{"formula": "wurtz-stannite AgCd2GaS4", "xc": "DFT-r2SCAN", "effective hole mass parallel to b [m₀]": 0.60, "c-axis hole mass m_h,c [m₀]": 2.1, "hole mass along the a-axis [m₀]": 2.2}
{"formula": "Y2Ag2USe6", "sg": "P-1", "xc": "r²SCAN+rVV10 shifted to the HSE06 gap", "refractive index at 589 nm in a direction 24° from the a axis": 2.61, "refractive index n for 589 nm light polarised almost normal to the a–b plane": 2.70, "n (λ = 589 nm, E at 12° to b)": 2.78}
{"formula": "C6H10N20O6", "sg": "P-1", "xc": "r²SCAN+rVV10 shifted to the HSE06 gap", "refractive index extrapolated to infinite wavelength": 1.85, "ion-clamped dielectric constant": 3.42, "real refractive index (589 nm)": 1.95, "Δn (long-wavelength limit)": 0.551, "Δn(589 nm)": 0.718, "photon energy at which the direct absorption coefficient reaches 1 μm⁻¹ [eV]": 2.95}
{"formula": "Rb2CoV2O7", "sg": "P-421m", "xc": "r²SCAN+U", "V_zz(Rb) [×10²¹ V/m²]": 2.27, "η of the EFG at Rb": 0.55, "size of the Rb NMR quadrupolar coupling C_Q [MHz]": 7.34, "Rb NQR frequency ν_NQR (highest line) [MHz]": 3.85, "V_zz(Co) [×10²¹ V/m²]": 6.11, "η of the EFG at Co": 0.00}